Simulation summary

r2SCAN+rVV10 predicts that a slab model of the monoclinic ZrO2 (-111) surface (P21/c, free-standing, 6 cation layers) (2×1, bare, 2 Al for Zr and 1 O vacancy per cell (89 Å²), dopants in the cation layer just beneath the outermost one) (remark: not checked against measurements) has an ECN_av(Al) of 5.85, an average length of the bonds formed by aluminum of 1.949 Å, an average Bader charge of Al of 2.52 e, a shortest Al–Al distance of 3.80 Å, a min. V_O–Al spacing of 2.35 Å and a mean change in the vectors of bonds distant from the dopant sites of 0.02 Å.
r2SCAN+rVV10 predicts that a free-standing (101)-oriented anatase TiO2 film (I41/amd, 6 cation layers thick) (Al,F co-doped 2×1 cell, 1 Al on Ti and 1 F on O per 39 Å² cell, bare, dopants in the second cation layer) (remark: not checked against measurements) has an ECN_av(Al) of 6.0, an average length of the bonds formed by aluminum of 1.877 Å, an average Bader charge of Al of 2.53 e, a mean number of cations bound to F of 3, an average length of the bonds formed by fluorine of 2.080 Å and an average Bader charge of F of -0.83 e.
r2SCAN+rVV10 gives an unsupported 6-cation-layer slab model of the rutile (P42/mnm) GeO2 (110) surface (Al-doped on Ge sites in a 2×1 cell, 2 Al and 1 O vacancy per 36 Å² cell, bare, dopants in the middle layers) (remark: not checked against measurements) an ECN_av(Al) of 4.9, an average length of the bonds formed by aluminum of 1.823 Å, an average Bader charge of Al of 2.51 e, a shortest Al–Al distance of 2.57 Å, a min. V_O–Al spacing of 2.12 Å and a mean change in the vectors of bonds distant from the dopant sites of 0.02 Å.